{"compound": "HfPd2", "space_group": "I4/mmm", "method": "PET-OMat-S (machine-learned potential)", "mean atomic volume [Å^3/atom]": 17.1}